Simulation summary

clean (0001) face of ruthenium versus the (0001) face of β-Si3N4 carrying 6.0 OH and 6.0 NH groups per square nanometer, initial uptake of bis(ethylcyclopentadienyl)ruthenium after the inhibitor 3-hexyne (100 Pa; a full layer wherever it stays), precursor partial pressure 10 Pa
functional: transition-state theory on optB88-vdW//r2SCAN+rVV10 (no better than guessing on published processes)
remark: r2SCAN+rVV10 missed its lab check on sticking probabilities; first steps on ideal surfaces, not a film's selectivity; the slab has a lower form; this approach missed its lab check on selectivity; uptake on Ru(0001) is rough
log10 of the uptake rate on Ru(0001) over that on hydroxylated Si3N4 (150 °C): 1.8
log10 of the uptake rate on Ru(0001) over that on hydroxylated Si3N4 (250 °C): 0.2
log10 of the uptake rate on Ru(0001) over that on hydroxylated Si3N4 (350 °C): -0.9